interstitial F at the Σ3 (112)[1-10] STGB in CsCl-structured NiAl, solute coverage of 1.24 nm⁻²; r2SCAN; nearest-neighbor F-Al distance (shortest) 1.75 Å; F solute Bader net charge -1.04 e; Δδn (normal expansion, relative to clean GB) 0.09 Å
tetragonal CuAl2 (I4/mcm), interstitial F (F(i)), most stable position, F coordination: 2 Al; r2SCAN; shortest F-Al interatomic distance 1.77 Å; distance from F to the nearest ideal Al lattice site 1.35 Å